compound & symmetry & functional & result \\
\hline
Ca2Cu4SnSb3 & P-4m2 & DFT (r2SCAN) & interband ε2 (0.5 eV) 51; interband ε2 (0.75 eV) 23; interband ε2 (1 eV) 15; interband ε2 (1.25 eV) 9.3; interband ε2 (1.5 eV) 8.3; interband ε2 (2 eV) 11 \\
triclinic VGa$_{2}$MgO$_{6}$ & No. 1 & r2SCAN+U & field gradient Vzz (Mg) 0.97 ×10²¹ V/m²; field gradient's asymmetry (Mg) 0.53; quadrupole coupling size (Mg) 4.65 MHz; highest NQR line (Mg) 1.33 MHz; field gradient Vzz (V) 6.23 ×10²¹ V/m²; field gradient's asymmetry (V) 0.18 \\
tetragonal Tl$_{6}$SBr$_{4}$ & No. 128 & r2SCAN+rVV10 & shear modulus 11.4 GPa; Young's modulus 28.8 GPa; Poisson ratio 0.26; density 7.55 g/cm³; hydrostatic bulk modulus 19.9 GPa; universal anisotropy index 0.15 \\
orthorhombic NbIBr$_{3}$ & No. 71 & r2SCAN+rVV10 & field gradient Vzz (Nb) 1.26 ×10²¹ V/m²; field gradient's asymmetry (Nb) 0.02; quadrupole coupling size (Nb) 9.76 MHz; highest NQR line (Nb) 1.63 MHz; field gradient Vzz (I) -42.0 ×10²¹ V/m²; field gradient's asymmetry (I) 0.32 \\
orthorhombic RhCr$_{2}$Te$_{4}$ & No. 43 & DFT (r2SCAN) & nearest neighbours (Rh–Te) 2.63 Å; nearest neighbours (Cr–Te) 2.68 Å \\
triclinic C$_{32}$H$_{30}$N$_{2}$O$_{8}$ & No. 1 & hybrid DFT (HSE06) & calculated least direct gap 2.98 eV; calculated band gap with spin-orbit coupling 2.98 eV \\
Ag2PbZrCl8 & P-1 & r2SCAN+rVV10 & electron effective mass 2.20 electron masses \\
Ti2RhIr & P4/mmm & DFT (r2SCAN) & states at Fermi level with spin-orbit coupling 0.96 per eV per atom; cohesive energy with spin-orbit coupling 6.10 eV/atom \\
rhombohedral RbGaSe$_{2}$O$_{7}$ & No. 166 & DFT (r2SCAN) & energy above hull 7 meV/atom; cohesive energy 3.90 eV/atom; density 4.11 g/cm³ \\
cubic Li$_{3}$PSe$_{4}$ (lithium tetraselenophosphate) & No. 215 & DFT (r2SCAN) & r2SCAN gap without the coupling 2.35 eV \\
Hf1 O6 Sr2 Y1 & P2$_1$/c & DFT (r2SCAN) & sizes of spin moments (with spin-orbit coupling, O) 0.16 μB; net spin moment (with spin-orbit coupling) 0.99 μB per formula unit \\
orthorhombic AlZn$_{2}$Pt$_{2}$PdHf$_{3}$ & No. 38 & DFT (r2SCAN) & absorption of a small sphere in water (400 to 700 nm) 14 μm²/μm³; absorption of a small sphere in water (700 to 1350 nm) 5.8 μm²/μm³ \\
orthorhombic TaTi$_{2}$Ge$_{6}$ & No. 21 & DFT (r2SCAN) & mean Bader charge (Ti) 1.29 e; mean Bader charge (Ta) 0.97 e; mean Bader charge (Ge) -0.59 e \\
orthorhombic RhCaGe$_{2}$ & No. 63 & DFT (r2SCAN) & nearest neighbours (Rh–Ge) 2.54 Å; nearest neighbours (Ca–Rh) 2.95 Å \\
orthorhombic ZnCu$_{3}$Ca$_{2}$ & No. 69 & DFT (r2SCAN) & width of hyperbolic range 0.00 eV; mean interband ε2 from 800 to 2500 nm 15 \\
monoclinic TlCu$_{2}$O$_{10}$Se$_{2}$ & No. 12 & DFT (r2SCAN) & elastic constant (C11) 49.2 GPa; elastic constant (C12) 16.2 GPa; elastic constant (C13) 16.3 GPa; elastic constant (C22) 64.8 GPa; elastic constant (C23) 15.0 GPa; elastic constant (C33) 25.8 GPa \\
triclinic KPuO$_{6}$As & No. 2 & DFT (r2SCAN) & magnetisation 0.15 T \\
monoclinic TlKGeTe$_{2}$S & No. 12 & r2SCAN+rVV10 & calculated least direct gap with spin-orbit coupling 1.25 eV \\
tetragonal ZrTlCs$_{2}$OF$_{5}$ & No. 107 & DFT (r2SCAN) & formation energy -3.15 eV per atom \\
rhombohedral FeCu$_{3}$S$_{8}$ & No. 148 & DFT (r2SCAN) & elastic constant (C11) 180 GPa; elastic constant (C12) 64.3 GPa; elastic constant (C13) 62.3 GPa; elastic constant (C33) 178 GPa; elastic constant (C44) 55.6 GPa; elastic constant (C14) -2.3 GPa \\
orthorhombic VNb$_{3}$RbCl$_{11}$ & No. 62 & r2SCAN+U & magnetic moment 0.00 μB per atom \\
orthorhombic Bi$_{2}$AlY$_{5}$ & No. 62 & r2SCAN+rVV10 & quadrupole coupling size (Bi) 115 MHz; highest NQR line (Bi) 18.9 MHz \\
tetragonal Al$_{2}$GaZn & No. 123 & DFT (r2SCAN) & mean Bader basin volume (Zn) 16.4 Å³; mean Bader basin volume (Ga) 19.4 Å³; mean Bader basin volume (Al) 13.8 Å³ \\
monoclinic ScYBrCl$_{2}$ & No. 12 & r2SCAN+rVV10 & calculated band gap 0.77 eV \\